DFT results

Within RPBE//rev-vdW-DF2, the bond scission of adsorbed RuOF2 that gives RuOF* and F* on ruthenium (0001) (remark: this method puts whole depositions too far uphill) is found to have a reaction energy with each species adsorbed separately of -0.27 eV.

Within RPBE//rev-vdW-DF2, the reaction C6H6* + O* → cyclo[CCHCHCHCHCH]* + OH* on Mo(111) (remark: not checked against measurements) is found to have a reaction energy with each species adsorbed separately of 0.58 eV.

The reaction Si-O + H2S → Si-SH + H-O of one molecule with one Si-O bond in SiO2 (amorphous) (mean over 3 typical bonds) was studied in rev-vdW-DF2 on r²SCAN+rVV10 geometries (remark: the same calculation in r2SCAN+rVV10 missed its lab check on reaction energies; a learned potential made the glass), where its overall reaction energy from the free gas molecule and guest-free glass to the product (negative if downhill) equals 1.36 eV.

the reaction W(CH3)4* → W(CH3)3* + CH3* on W(110) was studied in rev-vdW-DF2 (remark: this method puts whole depositions too far uphill), where its reaction energy with each species adsorbed separately equals -0.65 eV.